Simulation summary

Within SevenNet-l3i5 (machine-learned potential), TaIr<sub>2</sub> (#227) is found to have a heat of formation of -0.3 eV atom⁻¹.

Hf<sub>2</sub>Mn<sub>3</sub>Ni (#166) was studied in GAM (remark: doubtful: it includes the strain energy of another functional's geometry), where its heat of formation equals 0.0 eV atom⁻¹.

Within r2SCAN+rVV10, Ti<sub>4</sub>C<sub>2</sub>AsSe (#187) is found to have a heat of formation of -1.2 eV atom⁻¹.

GaGeSb (P-3m1) was studied in vdW-DF2, where its heat of formation equals -0.1 eV atom⁻¹.

MgY<sub>2</sub>Zn<sub>2</sub>Cd<sub>2</sub> (#2) (ordered, space group P-1, 43% unlike pairs) was studied in r2SCAN+SOC (remark: doubtful: it includes the strain energy of another functional's geometry), where its heat of formation equals -0.3 eV atom⁻¹.

BaTaO2 (C2/m) was studied in vdW-DF-C09, where its heat of formation equals -2.1 eV atom⁻¹.

In the lab, Fe2Si (phase not stated) shows a formation enthalpy of -77.9 kJ/mol. Fe<sub>2</sub>Si (diiron silicide) (#164) (FM ordering) was studied in OFR2 (remark: doubtful: it includes the strain energy of another functional's geometry), where its heat of formation equals -0.4 eV atom⁻¹.

Within PBEsol, Sc<sub>4</sub>IrCo (#123) is found to have a heat of formation of -0.4 eV atom⁻¹.

AuTlI4 (C2/m) was studied in HSE06 (remark: doubtful: it includes the strain energy of another functional's geometry), where its heat of formation equals -0.4 eV atom⁻¹.

Ba<sub>2</sub>GaSnAs (#11) was studied in PBEsol, where its heat of formation equals -0.8 eV atom⁻¹.

Within rev-vdW-DF2, ordered TiSe<sub>0.75</sub>Te<sub>1.25</sub> (#8) is found to have a heat of formation of -0.8 eV atom⁻¹.

YTiAu<sub>6</sub> (#1) (ordered, space group P1, 50% unlike pairs) was studied in PBEsol, where its heat of formation equals -0.5 eV atom⁻¹.

Mn<sub>3</sub>Co<sub>4</sub>Ga (#123) was studied in SOGGA, where its heat of formation equals -0.1 eV atom⁻¹.

Nb2Pt3 (I4/mmm) was studied in r2SCAN, where its heat of formation equals -0.7 eV atom⁻¹.

Mg<sub>6</sub>NiGa<sub>2</sub> (#189) was studied in MS2 (remark: doubtful: it includes the strain energy of another functional's geometry), where its heat of formation equals -0.1 eV atom⁻¹.

TiSnTaS6 (R3) was studied in HSE06+D3(BJ), where its heat of formation equals -1.1 eV atom⁻¹.

NiTeMoO<sub>6</sub> (#18) was studied in rVV10 (remark: not the ground state), where its heat of formation equals -1.5 eV atom⁻¹.

ScSnF<sub>5</sub> (#71) was studied in PBEsol, where its heat of formation equals -3.2 eV atom⁻¹.

Zn<sub>3</sub>Al<sub>3</sub>Si<sub>2</sub>TaO<sub>14</sub> (#150) was studied in r2SCAN, where its heat of formation equals -2.7 eV atom⁻¹.

AgCuHgGeTe<sub>4</sub> (#82) was studied in PBEsol+D3 (remark: doubtful: it includes the strain energy of another functional's geometry), where its heat of formation equals 0.1 eV atom⁻¹.

NiGe<sub>3</sub>S<sub>2</sub>Te<sub>2</sub> (#166) was studied in MACE-MPA-0 (machine-learned potential), where its heat of formation equals 0.0 eV atom⁻¹.

In<sub>4</sub>Sb<sub>2</sub>Se<sub>9</sub> (#8) was studied in LDA, where its heat of formation equals -0.5 eV atom⁻¹.

Within mBEEF, V<sub>2</sub>Cr<sub>2</sub>C<sub>3</sub> (#12) (remark: doubtful: it includes the strain energy of another functional's geometry) is found to have a heat of formation of -0.2 eV atom⁻¹.

MgZnSn2As4 (Aem2) was studied in MS-PBEl (remark: doubtful: it includes the strain energy of another functional's geometry), where its heat of formation equals -0.2 eV atom⁻¹.

Within r2SCAN+rVV10+SOC, In<sub>4</sub>AuSb<sub>5</sub> (#166) (remark: doubtful: it includes the strain energy of another functional's geometry) is found to have a heat of formation of -0.1 eV atom⁻¹.

Sr<sub>2</sub>IrCd<sub>2</sub> (#12) was studied in HSE06, where its heat of formation equals -0.2 eV atom⁻¹.

C<sub>2</sub>H<sub>4</sub>As<sub>4</sub> (#9) was studied in PET-OMAD-S (machine-learned potential) (remark: doubtful: it includes the strain energy of another functional's geometry), where its heat of formation equals 0.1 eV atom⁻¹.

Within r2SCAN, Ba4Pd4Li3AuZn4 (R3m) is found to have a heat of formation of -0.5 eV atom⁻¹.

Within r2SCAN+SOC, Lu<sub>5</sub>BiTe<sub>4</sub> (#71) (remark: doubtful: it includes the strain energy of another functional's geometry) is found to have a heat of formation of -1.2 eV atom⁻¹.

Co<sub>5</sub>Ir (#123) was studied in LDA (remark: doubtful: it includes the strain energy of another functional's geometry), where its heat of formation equals 0.1 eV atom⁻¹.

AgCuZnSiTe<sub>4</sub> (#82) was studied in PBEsol, where its heat of formation equals -0.1 eV atom⁻¹.

Within RPA@PBEsol, ScPtAg2 (P4/mmm) (remark: doubtful: it includes the strain energy of another functional's geometry) is found to have a heat of formation of -0.5 eV atom⁻¹.